{"formula": "NaIn2Cl3", "sg": "Cmmm, no. 65", "xc": "r2SCAN+rVV10, averaged at 300 K", "average hole effective mass [m₀]": 0.24}
{"formula": "Sr3SnS4", "sg": "R3m", "xc": "r2SCAN, averaged at 300 K", "average hole effective mass [m₀]": 0.23}
{"formula": "Ba3SeS2", "sg": "P-3m1, no. 164", "xc": "a calculation of effective masses (r2SCAN on HSE06's structure, without spin-orbit coupling)", "average hole effective mass [m₀]": 1.13, "conduction-band density of states effective mass [m₀]": 1.08, "electron effective mass in the lightest direction [m₀]": 0.44, "heaviest principal electron mass [m₀]": 0.45, "splitting between the lowest and next conduction bands at the conduction band minimum [eV]": 2.01, "m*_DOS,h [m₀]": 2.13}
{"formula": "ScSiTe3", "sg": "R-3, no. 148", "xc": "r2SCAN+D4, averaged at 300 K", "average hole effective mass [m₀]": 0.48}